First-principles data

Compound & Space group & Case & Functional & Result \\
\hline
β-Sr2SiO4 & P21/c & (110) surface & r²SCAN & γ_surf 0.97 J m⁻² \\
Cs6Ge2O7 & P21/c, no. 14 & - & r²SCAN & ρ 5.00 g/cm³; energy above the lowest-energy combination of other phases -20 meV atom⁻¹; atomization energy per atom 3.94 eV per atom \\